Computed values

cubic Sc2O3 (Ia-3), F on O's site next to Mg on Sc's site, charge 0, on the Sc site with 6 O at 2.12 Å | DFT (r2SCAN) (remark: such values missed their lab check, which had only other elements) | initial-state Sc 2p BE shift vs. pristine bulk (one atom at 2.6 Å from the defect center, lower-valued of 2 distinct environments there): 0.11 eV | initial-state Sc 2p core-level shift (CLS, binding-energy scale) from pristine bulk for one atom in the shell 2.6 Å from the defect center, higher in value of the shell's 2 site classes: 0.18 eV | initial-state ΔBE(Sc 2p) vs. defect-free crystal (single atom at r = 3.0 Å from defect center): 0.20 eV | Sc 2p ΔBE (initial state, defective minus perfect crystal, 2-atom average at 4.0 Å from the defect center): -0.13 eV